Crystal	Space group	Method	Remark	Bulk modulus B0 [GPa]
Rb2CaZn2S4	C2/m	DFT-PBEsol	-	33
FrMnBr3	P6_3/mmc, #194	DFT-PBEsol	not the ground state	15